optB88-vdW//rev-vdW-DF2 gives Ir(C2H4)2Cp adsorbed on Ir(211) precovered with 7.7 CO per nm² (surface cell area 1.82 nm²) (remark: the same calculation in rev-vdW-DF2 missed its lab check on clean surfaces; it binds differently on the clean surface) an E_ads − E_ads(clean surface), positive if weaker of 2.99 eV.

RPBE//rev-vdW-DF2 predicts that Ru(Me-amd)2(CO)2 adsorbed on Ru(10-15) precovered with 5.9 CH3 per nm² (1.69 nm² cell, Me-amd: N,N'-dimethylacetamidinate) (remark: the same calculation in rev-vdW-DF2 missed its lab check on clean surfaces; the layer rearranges into a higher form than its reference, and a lower one may exist; an adsorbed state may be short-lived; the search may have missed a lower arrangement of the layer) has an E_ads − E_ads(clean surface), positive if weaker of 5.25 eV.